First-principles data

gaseous ReI2, name: rhenium diiodide by binary-encounter-Bethe (BEB) theory on G0W0 levels//ωB97X-D3(BJ) (remark: not checked against measurements) => electron-impact total ionization cross section (TICS) at 70 eV 16.9 Å², electron-impact total ionization cross section (TICS) at 100 eV 15.5 Å², electron-impact total ionization cross section (TICS) at 200 eV 11.5 Å², electron-impact total ionization cross section (TICS) at 500 eV 6.39 Å², electron-impact total ionization cross section (TICS) at 1000 eV 3.79 Å²
amorphous In-Ga-Zn oxide (In:Ga:Zn = 5:1:3), O atom (bonded to 2 In and 1 Zn at 1.89 to 2.12 Å), defect-free, quenched sample 5 by r2SCAN with semicore states (remark: such values missed their lab check; a learned potential made the glass) => ¹⁷O quadrupole coupling C_Q (eQV_zz/h) 4.27 MHz
amorphous 5:1:6 indium-gallium-zinc oxide, Zn atom (bonded to 4 O at 1.96 to 2.05 Å), defect-free, melt-quenched sample 7 by LAK on r2SCAN geometries (remark: such values missed their lab check; a learned potential made the glass) => C_Q(⁶⁷Zn) 23.7 MHz
Ge dangling bond with three Ge back-bonds in the near-interface region of Ge(001) covered by SiO$_2$, 1.1 Å into the Ge from interface 2, total charge +1, reaction: Ge-H → bare Ge + H in a nearby bond by HSE06 + transition-state theory with a kT/h prefactor (remark: one path at one site in one model; the products have a lower arrangement; a carrier stays in the bands, so the reacting atoms have another charge; not checked against measurements) => log10 of the ZPE-corrected reverse rate constant in s⁻¹ at 125 °C 6.4, log10 of the ZPE-corrected reverse rate constant in s⁻¹ at 400 °C 9.3
amorphous In-Ga-Zn oxide (In:Ga:Zn = 1:3:6), O atom (bonded to 1 In and 3 Zn; 2.87 Å from the defect) at an O vacancy (charge +2; the missing O was bonded to 2 Ga and 1 Zn; nearest metals Ga at 2.0 Å, Zn at 2.5 Å, Zn at 3.1 Å, Ga at 3.2 Å and Zn at 3.4 Å) by r2SCAN (remark: such values missed their lab check; a learned potential made the glass; includes a lasting rearrangement of the glass) => ¹⁷O quadrupole coupling C_Q (eQV_zz/h) -1.86 MHz, quadrupolar asymmetry parameter η$_Q$ 0.36
bare AlN(10-10), C atom (in C4F3; bonded to 2 C, and to N of the surface) of reacted hexafluorobutadiene (split into 3 × F (on Al) and C4F3 (on Al and N)), coverage 1.08 per nm² by r2SCAN ΔSCF on r2SCAN+rVV10 geometries (remark: its lab check passed, but had no case like this; other products may be lower; less sure, as electrons probably drifted into a level that the hole pulls down) => C 1s BE (vs. E$_{vac}$ of the adsorbate-free surface, one-point calibration to experiment) 291.36 eV
Mo (Im-3m), Ta-C pair (Ta on Mo's site and interstitial C), 108-site supercell, 1.99 Å apart, sharing 4 host neighbours, C beside 5 Mo by PBEsol on rescaled r2SCAN geometries (remark: not checked against measurements) => E$_b$ (positive if bound) -0.289 eV
the reaction CHCHO* → HCO* + CH* on Rh(100) by harmonic transition-state theory on RPBE//rev-vdW-DF2 => log₁₀ of the forward rate constant k$_f$ (s⁻¹) at 200 °C 2.7, log₁₀ of the forward rate constant k$_f$ (s⁻¹) at 300 °C 4.6, log₁₀ of the forward rate constant k$_f$ (s⁻¹) at 400 °C 5.9, log10 k$_b$ (s⁻¹ per site, unit coverages) at 300 °C -1.8
zircon-type hafnium orthosilicate, Gd$_\text{Hf}$ center by DD-RSH-CAM (remark: a lower state may be missing; the carriers may be the host's own; a charge may not be stable; a further charge may be stable; this method missed its lab check) => q$_{max}$ (stable charge states) 1 e
gallium(III) phosphide, H$_\text{i}$–Si$_\text{Ga}$, in the q = 0 charge state by r2SCAN (remark: such values missed their lab check, which had only other elements; one k-point can split like atoms by about 0.3 eV) => P 2p binding-energy shift from the defect-free crystal in the initial-state approximation (average of 3 atoms 2.3 Å from the defect center) 0.15 eV, Ga 2p binding-energy shift from the defect-free crystal in the initial-state approximation (average of 3 atoms 2.9 Å from the defect center) -0.01 eV, P 2p binding energy shift relative to defect-free bulk in the initial-state approximation (single atom 3.4 Å from the defect centre) -0.08 eV, P 2p binding-energy shift from the defect-free crystal in the initial-state approximation (average of 3 atoms 3.5 Å from the defect center) -0.01 eV, Ga 2p binding-energy shift from the defect-free crystal in the initial-state approximation (average of 4 atoms 4.1 Å from the defect center) 0.04 eV, P 2p binding-energy shift from the defect-free crystal in the initial-state approximation (average of 3 atoms 5.2 Å from the defect center) -0.04 eV
palladium silicide (P$\bar{6}$2m), In$_\text{Si}$ center, lowest-energy inequivalent site by RPBE on r2SCAN geometries (remark: not checked against measurements) => heat of solution of indium (references: bulk In and bulk Si) 0.58 eV
CH$_3$Br* → CH$_3$* + Br* on the Si-terminated Mo$_5$Si$_3$(110) surface by RPBE//rev-vdW-DF2 (remark: the reactant is unbound in this method, so this means little) => forward activation barrier from the adsorbed reactant 0.30 eV